DFT results

At the DFT-PBEsol level, YSc3Pd8Cu4 (Immm) (-1.5% uniaxial strain along [001]) shows a volume of 15.2 Å³/atom.
According to DFT (r2SCAN), LuFeSi (I4/mmm) (remark: doubtful: it relaxed to a cell whose proportions differ from the given one's by over 8%) has a density of states within about 0.2 eV of the Fermi level of 0.559 states/eV per atom, a spin polarisation near the Fermi level of -46.83 %, a shear modulus (Hill average) of 72.12 GPa, a Young's modulus (Hill average) of 177.4 GPa, a largest spin moment on one atom of 2.637 μB and an energy relative to the Pnma structure of -82.48 meV/atom.
According to DFT (r2SCAN), In3Ga4Sb6As (Cm) has a mean distance from the Sb site to its 4 nearest neighbours of 2.739 Å.
At the BLYP level, MgCu2WN4 (I-42m, #121) (+1.5% uniaxial strain parallel to [100]) shows a density of states within about 0.2 eV of the Fermi level of 0.687 states/eV per atom.
According to DFT (LDA), Zr2S3Se (Pm) has a hole mass (harmonic mean over directions) of 0.682 m_e.
At the rev-vdW-DF2 level, AsGaSe2Te (R3m, #160) (under an applied pressure of 8 GPa) shows a density of states within about 0.2 eV of the Fermi level of 0.259 states/eV per atom.
At the DFT (LDA) level, C8H26Al2N4 (P-1, #2) (remark: doubtful: it includes the strain energy of another functional's geometry) shows a formation energy of -0.30 eV/atom.
According to DFT-PBEsol, Hf2MoSiC4 (P3m1, #156) (ordered, space group P3m1, 40% unlike pairs) has a volume of 13.5 Å³/atom.
According to hybrid DFT (HSE06), HgZnTe2 (P3m1, #156) has a calculated smallest direct gap of 0.897 eV.
According to DFT-PBEsol, MgZr4Co5 (P4/mmm, #123) has a density of 7.479 g/cm³, a mean distance to the nearest neighbour of 2.677 Å, a lattice constant a of 3.135 Å, a lattice constant c of 15.45 Å and a mean distance from the Zr site to its 8 nearest neighbours of 2.695 Å.
At the HSE03 level, MnIn2S2Se2 (C2) (spins parallel) shows a magnetic moment of 0.71 μB/atom.
According to BLYP, InBi (P4/mmm) (remark: doubtful) has a mean Fermi velocity of 8.136 10⁵ m/s.
At the PET-OMat-S (machine-learned potential) level, TiMoAlC (P-3m1, #164) shows a formation energy of -0.49 eV/atom.
At the hybrid DFT (HSE06) level, TlYbBr3 (Pm-3m, #221) (same cell size and shape as CsYbBr3) shows a Poisson's ratio (Hill average) of 0.279, a longitudinal speed of sound in a polycrystal of 2.471 km/s, a transverse speed of sound in a polycrystal of 1.367 km/s and an elastic Debye temperature of 136.2 K.
According to DFT-PBEsol, Y2Cu2Se (P-6m2, #187) has a volume of 20.8 Å³/atom.
According to hybrid DFT (HSE06), Rb2SbSeCl5 (I4mm, #107) (applied [110]–[001] shear of +1.12%) has a calculated smallest direct gap of 1.183 eV, an energy relative to the unstrained cell of 0.084 meV/atom and a shear stress of 0.072 GPa.